First-principles data

Formula  Symmetry  System  Theory  Remark  Maximum power factor divided by relaxation time at 300 K [×10¹⁰ W/(m K² s)]  Maximum power factor divided by relaxation time at 600 K [×10¹⁰ W/(m K² s)]  Maximum power factor divided by relaxation time at 900 K [×10¹⁰ W/(m K² s)]
CuAlGeSe4  I-4, tetragonal  free holes  r2SCAN + spin-orbit coupling  The undoped crystal's own electrons and holes change the coefficient by 10 μV/K or more up to 10¹⁸ per cm³ at 900 K, and the second set's often at heavier doping and lower temperature too. Those values hang on the gap, and on giving electrons and holes the same relaxation time. r2SCAN usually makes a gap too narrow. HSE06 gives these bands a gap of 1.95 eV  27  55  64